First-principles data

With PBEsol, we obtain for HgSnSeTe in No. 6 a calculated band gap of 0.0 eV.

Calculations on potassium lanthanum zirconium oxide (KLaZr₂O₆) in No. 25 with LDA yield a calculated band gap of 3.2 eV.